Simulation summary

MoS$_2$Se$_2$Ta in #156, phosphorus on the sulfur site (next to 3 Ta), site fraction 1/8; PBE+D3(BJ); density of states within about 0.4 eV of the Fermi level 0.363 states/eV per atom